Task: estimate the r2SCAN ΔSCF on HSE06 geometries result for an N atom (bonded to 3 Si at 1.63 to 1.80 Å; 3.8 Å from the defect's centre; 4.1 Å into the amorphous Si3N4 from the interface at the Ga face (0001) of GaN) at an N vacancy (charge -1; 5.5 Å into the amorphous Si3N4 from the interface at the Ga face (0001) of GaN) in a stack of GaN/Si₃N₄ heterostructure formed on the polar surfaces of GaN (remark: atoms' shifts narrowly missed their lab check; one small model of the interface; includes a wider rearrangement of the stack; atoms move off their sites; a bond of the stack has broken).
Answer: ΔEB(N 1s) relative to the same atom in the defect-free system -1.18 eV

Task: estimate the rev-vdW-DF2 result for the band of the symmetric Hf-N stretch of N bonded to two C and Hf (mixed with the rock of CH3 bonded to N; one mode per cell) at the reacting site after the step Ge-H* + Hf(NMe2)4 → Ge-Hf(NMe2)3* + HNMe2 on Ge(100)-(2×1), with one H on each dimer atom (1.3 nm² cell) (remark: the product may have lower forms).
Answer: wave number (harmonic) 526 cm-1

Task: estimate the ωB97M-V/C-PCM//B3LYP-D4 with no outer waters and a literature proton hydration energy result for the aqueous equilibrium C2H7NO ⇌ C2H6NO⁻ + H⁺ (ligand, in any protonation state: ethanolamine) (remark: the same calculation in ωB97M-V/SMD missed its lab check).
Answer: dissociation constant (pKa, 25 °C) 28.1

Q: What does CCSD(T)//ωB97X-D3(BJ) give for gaseous SnEt3 (name: triethyltin) (remark: not checked against measurements)?
A: The vertical ionization potential is 6.97 eV, the adiabatic IP is 6.16 eV, the vertical electron affinity is 1.06 eV, the adiabatic electron affinity (AEA) is 1.68 eV and the anion VDE is 2.03 eV.

Task: estimate the RPBE//rev-vdW-DF2 result for CH₃N(C)CH₂(ads) on Ir(111) (remark: the same calculation in rev-vdW-DF2 missed its lab check).
Answer: formation energy relative to CH₄(g), NH₃(g) and H₂(g) 4.20 eV

Q: What does r2SCAN-D4//ωB97X-D3(BJ) give for the gas-phase ion-pair formation e⁻ + ZnMe(StBu) → ZnMe⁺ + StBu⁻ + e⁻ (remark: not checked against measurements)?
A: The thermodynamic threshold (T = 0 K) is 8.90 eV.

Q: What does HISS give for an O vacancy near the interface of amorphous HfO2 on amorphous InGaZn4O7 (4.0 Å into the amorphous InGaZn4O7 from interface 1, at a site bonded to 1 In + 3 Zn) (remark: one site in one model; a metastable level in HSE06; the glass itself may hold the carrier; not converged with the cell's size; the same calculation in HSE06 missed its lab check)?
A: The (+1/0) charge transition level above the VBM of amorphous InGaZn₄O₇ is 2.70 eV.

Q: What does DFT (r2SCAN) give for interstitial C in 4H-SiC (space group P63mc) (in its lowest form at each charge) (remark: not checked against measurements)?
A: The lowest principal value of the elastic dipole tensor for q = +1, EF = E_VBM (positive = expansive) is 7.6 eV, the intermediate principal double-force moment of the defect (elastic dipole, positive = expansive), charge +1, Fermi level at the top of the valence band is 16.8 eV and the most positive principal value of the elastic dipole tensor for charge state +1, Fermi level pinned at the VBM (positive for an expansive defect) is 26.8 eV.

Q: What does RPBE ΔSCF on r2SCAN+rVV10 geometries give for a C atom (bonded to 3 H and C) of intact adsorbed acetic acid on bare Mo(110) (coverage 0.89 per nm²) (remark: not checked against measurements)?
A: The EB(C 1s) + Φ(adsorbate-free surface) − EB(C 1s, C bonded to 3 H and C in AcOH gas) is -1.91 eV.

Q: What does transition-state theory on rev-vdW-DF2//r2SCAN+rVV10 give for the reaction [C5H14NSi]* + SiH(NMe2)3 → NMe2* + [C5H14NSi]SiH(NMe2)2* (SiH(NMe2)3 = tris(dimethylamino)silane) at a full inhibitor layer of (dimethylamino)trimethylsilane (bound by SiMe3(NMe2) → SiC5H14N* + ½ H2; 1.9 per nm²) on clean ruthenium (0001) surface (1.57 nm² cell, gas at 10 Pa) (remark: not checked against measurements; from a constrained structure, not a true saddle; the final products' energy is unknown; with estimated vibrations)?
A: The log10(net TOF / s⁻¹) at 150 °C, without competing reactions is -50.5, the log10(net TOF / s⁻¹) at 250 °C, without competing reactions is -41.6 and the log10(net TOF / s⁻¹) at 350 °C, without competing reactions is -35.6.

Task: estimate the optB88-vdW//rev-vdW-DF2 result for AlCpI adsorbed on Al/Ni-terminated NiAl(110) (remark: the same calculation in rev-vdW-DF2 missed its lab check; some starts fell apart, so it may be short-lived).
Answer: formation energy referenced to solid Al and gas-phase CH₄, HI and H₂ 3.10 eV

Q: What does r2SCAN + defect scattering theory give for interstitial Cl in Al3Zr (space group Pm-3m) (remark: not checked against measurements)?
A: The dilute-limit defect resistivity per at.% is 16.4 μΩ cm per at.%.